{"compound": "Si2CN4", "space_group": "Aea2", "system": "B interstitial (B_i)", "method": "DD-RSH-CAM", "remark": "a lower state may be missing; this method missed its lab check on levels", "photoluminescence linewidth at 300 K for recombination of a valence-band hole with the defect in charge state 0 [eV]": 1.17}
{"compound": "F⁻-induced Zr–O bond scission in the ZrO2 model cluster Zr(OH)2F-OZr(OH)3 in water", "system": "3 further explicit waters, etchant at 1 mol/L, a path on which the metal first binds the new group", "method": "ωB97M-V/C-PCM//B3LYP-D4", "remark": "this method missed its lab check; the change with temperature is unreliable; the metal has fewer neighbors than in many solids, so may react far more easily than its film; the metal may hold too few waters; ωB97M-V's barriers on metals are below measured ones; forms with a further bridge, which can be much lower, were left out", "log10 of the Eyring rate constant per bond (s⁻¹) at 80 °C and 1 M etchant": 2.6}
{"compound": "pristine TiN(100)", "system": "reaction [C2H5O]* + MoOCl4 → Cl* + [C2H5O]MoOCl3 at a full inhibitor layer of ethanol (bound by EtOH → C2H5O* + ½ H2; 6.7 per nm²), 1.78 nm² cell, gas at 10 Pa", "method": "transition-state theory on r²SCAN+rVV10", "remark": "not checked against measurements; each molecule is taken to wait as the bound ion; from a constrained structure, not a true saddle; with estimated vibrations", "log10 of the reaction probability per impingement at T = 400 °C": -7.6}
{"compound": "t-HfO2 (100) slab in vacuum (P42/nmc, 8 cation layers)", "system": "indexed on a 3.6 × 3.6 × 5.2 Å cell, with 1 × (O replaced by NH) on each face per 37 Å² cell", "method": "r²SCAN+rVV10", "remark": "not checked against measurements; the film left that phase as it relaxed, and what it became depends on the search", "eff. coordination no., cation layer 1 from the surface, avg. of both faces": 5.7, "eff. coordination no., cation layer 2 from the surface, avg. of both faces": 6.5, "eff. coordination no., cation layer 3 from the surface, avg. of both faces": 6.3, "eff. coordination no., cation layer 4 from the surface, avg. of both faces": 6.4}
{"compound": "the aqueous cleavage of the Si-N bond of Si(OH)3-NH2 (a cluster model of silicon nitride) by F⁻", "system": "3 further explicit waters, etchant at 1 mol/L, associative path", "method": "r²SCAN-D4/SMD//B3LYP-D4", "remark": "this method missed its lab check", "ΔG of the reactant complex vs. separated reactants (25 °C) [kJ mol⁻¹]": 5.9, "relative Gibbs energy of TS1 (Si-F formation, 25 °C, separated reactants taken as zero) [kJ mol⁻¹]": 33.5, "ΔG(INT1, adduct) at 25 °C relative to separated reactants [kJ mol⁻¹]": 25.1, "TS2 free energy referenced to the free reactants (H-transfer step, T = 25 °C) [kJ mol⁻¹]": 30.7, "Gibbs energy ΔG of the 2nd intermediate (addition complex) relative to the infinitely separated reactants at 25 °C [kJ mol⁻¹]": 14.6, "Gibbs free energy of TS3 (H transfer) relative to the separated reactants at 25 °C [kJ mol⁻¹]": 14.3}
{"compound": "Al2O3 on GaAs(001) (Ga-term.)", "system": "O atom (bonded to 3 Al at 1.73 to 1.87 Å; 6.2 Å into the amorphous Al2O3 from the interface) in a stack", "method": "r²SCAN ΔSCF on HSE06 geometries", "remark": "atoms' shifts narrowly missed their lab check; one small model of the interface", "O 1s XPS peak shift towards higher binding energy from the average position inside the amorphous Al2O3 [eV]": 0.04}
{"compound": "amorphous ternary oxide containing indium and zinc in a mole ratio of 1 to 3", "system": "O atom (neighbours Zn at 1.96 Å (which has 3 O), Zn at 1.98 Å (4 O), Zn at 2.05 Å (4 O), Zn at 2.18 Å (4 O); 2.46 Å from the defect) at an O vacancy (charge +1; the missing O was bonded to 4 Zn; nearest metals Zn at 1.9 Å, Zn at 2.1 Å, Zn at 2.3 Å, Zn at 2.4 Å and Zn at 3.4 Å)", "method": "HSE06 on r²SCAN geometries", "remark": "a learned potential made the glass; the structure isn't a minimum in HSE06; it may ionize in a larger cell; this form is never the stable one in HSE06", "atomic s spin population ρ_s in the PAW sphere [electrons]": 0.008, "on-site p spin magnetisation within the PAW radius [electrons]": 0.035}
{"compound": "zinc-blende-type Al0.75Sc0.25N alloyed with Ti, with cation-site fractions of 12.5% Ti and 4.17% compensating vacancies", "system": "stress-free, one quasi-random Al28Sc12Ti6N48 cell", "method": "DFT (LDA)", "remark": "not checked against measurements", "cell length a [Å]": 4.499}